According to GGA-PBE, B31 rhodium monogermanide has a mean density of states in a window of roughly ±0.2 eV centred on EF of 0.435 states/eV per atom.

At the PET-MAD-S 1.6 (machine-learned potential) level, orthorhombic InGa₂P₂As in Imm2, #44 shows a G_Hill of 40.22 GPa and an isotropic Young's modulus in the Voigt–Reuss–Hill (VRH) scheme of 100.8 GPa.

At the PBE+D3(BJ) level, a free-standing 2D crystal of Al₅InTe₃Se₃ (remark: doubtful) shows an electron affinity of 3.35 eV.

According to GGA-PBE, the (112̄0) rhombohedral VWCN surface in R3m, #160 (7.5 Å film) (remark: doubtful: it includes the strain energy of another functional's geometry) has a surface formation energy of 2.26 J m-2.

At the GGA-PBEsol level, the (100) tetragonal BaFe₂PAs surface in I4mm, #107 (7.7 Å film) (remark: doubtful) shows a surface formation energy of 1.60 J m-2.

At the GGA-PBE level, a neutral Ga vacancy (site 1 of 4) in InGa4AlSb6 in P3m1 (36-atom cell, from the pure elements) (remark: doubtful) shows a ΔEf of 2.09 eV.

At the WC level, cubic Li₄Zn₄AsP₃ in P4̄3m, #215 shows a reciprocal of the direction-averaged inverse hole effective mass of 0.182 mₑ.

According to GGA-PBEsol, monoclinic InGaAl₂O₆ in Cm, #8 (remark: doubtful: the cell and its end members may not have kept one structure) has a mixing energy relative to GaAlO₃ and InAlO₃ in the Cm structure of -26.75 meV per atom.

According to GGA-PBE, a (001)-oriented film of manganese monophosphide (MnP) (about 9 Å thick) has an a of 3.171 Å, a b of 5.199 Å, a mean nearest-neighbour (NN) spacing of 2.275 Å and a thickness between the outermost atoms of 7.982 Å.

At the GGA-PBE level, orthorhombic Hf₃TiO₈ in Immm, #71 shows a reciprocal of the direction-averaged inverse hole effective mass of 2.049 mₑ.

According to r²SCAN, the (100) tetragonal Zr₂N surface in P4₂/mnm, #136 (13.4 Å film) has a work function of 3.41 eV.

At the SevenNet-l3i5 (machine-learned potential) level, a Si_C center in hafnium indium carbide MAX phase in P6₃/mmc, #194 (1 in 8) shows a substitution energy of 2.01 eV.